| crystal | space group | functional | total energy with respect to the Pm configuration with 56% unlike-atom pairs [meV/atom] |
|---|---|---|---|
| Zn2SeTe | Pm | PBEsol | 4.870 |